Calculated properties

Calculations on Co2O3 (cobalt sesquioxide) (#12) with r2SCAN+U yield a bulk modulus K of 145 GPa.
Calculations on In3Y2N5 (#156) with r²SCAN yield a mass density of 6.48 g/cm3 and an E_hull (compound itself excluded from the hull) of 34 meV/atom.